Computed values

| Crystal | Symmetry | Case | Method | Length of the most stretched Pd–Si bond at 0% shear strain [Å] | Length of the most stretched Pd–Si bond at 1.4% shear strain [Å] | Length of the most stretched Pd–Si bond at 3.5% shear strain [Å] | Length of the most stretched Pd–Si bond at 7% shear strain [Å] | Length of the most stretched Pd–Si bond at 10.5% shear strain [Å] | Length of the most stretched Pd–Si bond at 14% shear strain [Å] |
|---|---|---|---|---|---|---|---|---|---|
| PdSi | Pnma | MnP-type structure, axes b < a < c, in shear on (010) along [100], other stresses relaxed | DFT (r2SCAN) | 2.593 | 2.614 | 2.649 | 2.719 | 2.807 | 2.910 |